Crystal  Symmetry  Case  Theory  Remark  Result
MgZnSiO4  C2/m  Ge substituting for Si, 1 in 4  r²SCAN  -  lattice constant a 10.35 Å; lattice constant b 5.960 Å; lattice constant c 4.861 Å; mean distance from the doped site to its 4 nearest neighbours 1.766 Å; change in volume per atom 1.303 %
ordered Sn0.25Si0.75STe  P1  -  LDA  -  calculated band gap 1.09 eV
GdCuS2  P21/c  (100) surface, 12.5 Å film  GGA-PBEsol  -  net magnetic moment 1.75 μB/atom
Sc3NiAl3Si2(10-10) surface  P-62m  22.7 Å thick  PET-OMat-S (machine-learned potential)  -  surface energy 1.35 J/m2
ordered Mg0.5Cd0.5S0.75Se0.25  Cm  neutral Mg self-interstitial, relative to the pure elements, supercell of 32 atoms  r²SCAN+rVV10  doubtful: it includes the strain energy of another functional's geometry  formation energy 1.18 eV
V2Mo5  C2/m  (001) surface, 13.6 Å film  LDA  -  work function 4.13 eV
WVS3Se  Imm2  neutral W vacancy, 24-atom cell  r²SCAN  -  density of states within about 0.4 eV of the Fermi level 0.240 states/eV per atom; spin polarisation near the Fermi level -13.92 %; net spin moment of the cell 3.979 μB; largest spin moment on one atom 1.022 μB
Ca2Cu4AlGe3  P-4m2  neutral Ge vacancy (5-fold site), 30-site supercell  GGA-PBEsol  -  density of states within about 0.4 eV of the Fermi level 0.406 states/eV per atom
CoPt4(110) surface  I4/m  12.9 Å thick  HSE  -  calculated band gap 0.00 eV
Mg2CdHgZn2Te6  C2  -  GGA-PBEsol  -  mean electron effective mass 0.09 m_e
Sc3Co2Al4  P-6  neutral Co antisite on the Al site (11-fold site), 27-site supercell  AM05  -  density of states within about 0.4 eV of the Fermi level 0.765 states/eV per atom; spin polarisation near the Fermi level -4.19 %; net spin moment of the cell 0.981 μB; largest spin moment on one atom 0.450 μB
V3B2  P4/mbm  Cd substituting for V (12-fold site), 1 in 18  r²SCAN  -  density of states within about 0.4 eV of the Fermi level 0.396 states/eV per atom
LaMn4Al8  I4/mmm  neutral La interstitial, 26-atom cell, from the pure elements  GGA-PBEsol  not the ground state  formation energy 5.71 eV
La5AgPb3  P63/mcm  substitutional Sr impurity at the La site (14-fold site), 1 of 20 replaced  MACE-MPA-0 (machine-learned potential)  -  substitution energy 0.16 eV
Ti2FeCoSb2  I-42d  neutral Fe antisite on the Co site, relative to the pure elements, supercell of 24 atoms  vdW-DF2  doubtful: it includes the strain energy of another functional's geometry  formation energy 0.96 eV
PdZn8  I4/mmm  substitutional Ag impurity at the Zn site (next to 2 Pd and 10 Zn), 1 of 24 replaced  r²SCAN  -  density of states within about 0.4 eV of the Fermi level 0.228 states/eV per atom
In4Ga3Sb7  I-4m2  neutral Ga self-interstitial, 28-site supercell  r²SCAN  -  largest shift of a host atom 0.179 Å
BaRh2GaAs  I4mm  P substituting for As, 1 in 5  HSE  -  density of states within about 0.4 eV of the Fermi level 0.225 states/eV per atom
Sr4RuFeO8  Cmmm  neutral H interstitial, 28-atom cell, from the pure elements  LDA  doubtful: it includes the strain energy of another functional's geometry  formation energy -0.83 eV
VMo2CrO6  R3  substitutional Mn impurity at the Cr site, 1 of 4 replaced  HSE  doubtful  calculated gap between filled and empty levels 0.000 eV; net spin moment of the cell 3 μB; largest spin moment on one atom 2.444 μB
CePd2Si2(100) surface  I4/mmm  4.1 Å thick  HSE  doubtful: it includes the strain energy of another functional's geometry  surface energy 1.49 J/m2
Sc2SnGeSb2Te8  Pm  -  rev-vdW-DF2  -  formation energy -0.53 eV/atom
AgCuIn2Te4  I-42m  -  GGA-PBEsol  -  formation energy -0.22 eV/atom
CdAt2  R-3m  -  rVV10  -  bulk modulus 20 GPa
SnSi3C  Imm2  -  OFR2  doubtful: it includes the strain energy of another functional's geometry  formation energy 0.34 eV/atom
Pt4Ti3PdSi2Ge2  I4mm  -  GGA-PBEsol  -  formation energy -0.71 eV/atom
tetragonal SiS2  I-42d  Cu substituting for Si, 1 in 8  BLYP  doubtful: it includes the strain energy of another functional's geometry  substitution energy 3.55 eV
V9Ir(010) surface  C2/m  4.2 Å thick  r²SCAN+rVV10  -  surface energy 3.16 J/m2
Hf2V2C3  C2/m  Y substituting for Hf, 1 in 10  PET-MAD-S 1.6 (machine-learned potential)  -  substitution energy 1.27 eV
BaCuAs  P213  (001) surface, 6.6 Å film  HSE  -  electron affinity 1.83 eV
Hf3Zr2S9Te  Cm  sheet, 1 layer  HSE06+D3  -  calculated band gap 0.79 eV
TiNiGe  Pnma  -  LDA  -  calculated band gap 0.00 eV